- ScAlO3 (space group Pm-3m): DFT-HSE06 formation energy -2.98 eV/atom
- TiReSi (space group P-62m): DFT-r2SCAN formation energy -0.79 eV/atom
- MgCo (space group Fd-3m): DFT-r2SCAN formation energy 0.04 eV/atom
- NbB (space group R-3m): DFT-r2SCAN formation energy -0.66 eV/atom
- Zr2NiAl3 (space group R-3m): DFT-r2SCAN formation energy -0.63 eV/atom
- TiO(SO4) (space group C2/c): DFT-r2SCAN formation energy -2.23 eV/atom; vs measured: TiO(SO4) (phase not stated): formation enthalpy = -1637 kJ/mol, or -2.4238 eV/atom (298 K)
- scheelite-type YVO4 (space group I4_1/a): DFT-r2SCAN formation energy -3.27 eV/atom
- MnFeB (space group C2/m): DFT-r2SCAN formation energy -0.23 eV/atom
- ZnZrN2 (space group I4_1/amd): DFT-r2SCAN formation energy -1.05 eV/atom
- CaHg8 (space group I4/mmm): DFT-r2SCAN formation energy -0.20 eV/atom
- Sc4Cr2O9 (space group P-3c1): r2SCAN+U formation energy -3.37 eV/atom
- HoFe5Al7 (space group Imm2): DFT-r2SCAN formation energy -0.36 eV/atom